compound  space group  case  method  surface energy [J m-2]
orthorhombic NbMoB  Cmcm, #63  (130) facet  r2SCAN  3.50
orthorhombic Pt₂Ge₃  Pnma, #62  (201) facet  r2SCAN  1.15
CaYCo4  F-43m  (331) surface  r2SCAN  1.26
hexagonal SrPd₆Sn₄  P6̄m2, #187  (101̄2) facet  PBEsol  1.11
monoclinic Mn₅O₈  C2/m, #12  (001) facet  r2SCAN+U  1.17
orthorhombic La₃GaSe₆  Cmc2₁, #36  (111) facet  r2SCAN+rVV10  0.68
orthorhombic MgAl₂SiN₄  Pmn2₁, #31  (230) facet  r2SCAN  2.24
tetragonal HfGeTe  P4/nmm, #129  (001) facet  r2SCAN+rVV10  0.30